AlGeSb [P3̄m1] was studied in PBEsol, where its formation energy equals 0.05 eV per atom.
Within r2SCAN, AlSc₇N₈ [R3̄m] is found to have a formation energy of -2.09 eV per atom.
Within HSE06, Sc₂TiO [P6₃/mmc] (remark: doubtful: it includes the strain energy of another functional's geometry) is found to have a formation energy of -1.50 eV per atom.
CuHg₂TlSe₄ [Cm] was studied in PBEsol, where its formation energy equals -0.20 eV per atom.
TiTa2Mo [Immm] was studied in WC (remark: doubtful: it includes the strain energy of another functional's geometry), where its formation energy equals -0.06 eV per atom.
Within PBEsol, Ta₂PdNi₃Al₂ [P3m1] is found to have a formation energy of -0.47 eV per atom.
Within vdW-DF2, La₂Fe₄AsPN₂ [Amm2] (ferromagnetic order) is found to have a formation energy of -0.67 eV per atom.
Within r²SCAN+rVV10, In₂TiSe₃ [P2₁/m] is found to have a formation energy of -0.81 eV per atom.
CCl₃F₃Si [C2/m] was studied in SevenNet-l3i5+D3(BJ) (machine-learned potential), where its formation energy equals -1.47 eV per atom.
Within PBEsol, InGaTe₂ [I4/mcm] is found to have a formation energy of -0.27 eV per atom.
Within HSE06, RhCu4Ag4 [I4/mmm] is found to have a formation energy of 0.12 eV per atom.
HfTa₃O₆ [R3̄] was studied in r2SCAN, where its formation energy equals -2.94 eV per atom.
Within SevenNet-l3i5 (machine-learned potential), HfIrNiSi₂ [Cccm] is found to have a formation energy of -0.83 eV per atom.
Within PBEsol, Cs₂NaIrCl₆ [Fm3̄m] is found to have a formation energy of -1.46 eV per atom.
Within BEEF-vdW, Bi₈Te₃ [R3̄m] is found to have a formation energy of -0.11 eV per atom.
Within PBEsol+D3(BJ), COSe [R3m] is found to have a formation energy of -0.16 eV per atom.